HSE06 with spin-orbit coupling where it matters, at 300 K run on CuAl3Sb2Se2 (P-4m2) finished: density-of-states mass of the electrons in HSE06 = 0.16 mₑ
DD-r2SCANH with spin-orbit coupling run on SrCu2GeSe4 (Ama2) finished: excess of the least direct gap over the band gap by DD-r2SCANH = 0.14 eV
r2SCAN run on ZnMnSi2O6 (C2/c) finished: formation energy = -2.53 eV per atom
r2SCAN+rVV10, from the Fermi surface run on In5Bi2Te (I4/mcm) finished: mean plasma frequency = 3.71 eV
r2SCAN run on Fe3Zn(010) slab (Cmmm) finished: work function = 4.88 eV
r2SCAN+U run on Sr3Fe2MoO9 (P-3c1) finished: density = 5.55 g/cm³, energy above competing phases = -6 meV/atom
strained cells' levels (r2SCAN, without spin-orbit coupling) run on AgGaSeS (Cc) finished: holes' deformation potential = 2.3 eV
Boltzmann equation in r2SCAN+U run on CaMn2O4 marokite (remark: without scattering by spins) finished: ratio of the best direction's lattice thermal conductivity to the worst's at 300 K by the Boltzmann equation in r2SCAN+U = 1.45, lattice thermal conductivity in its worst direction at 300 K by the Boltzmann equation in r2SCAN+U = 5.15 W/(m K), mean lattice thermal conductivity at 300 K by the Boltzmann equation in r2SCAN+U = 5.98 W/(m K), mean lattice thermal conductivity in r2SCAN+U at 300 K in grains of 20 nm = 3.23 W/(m K)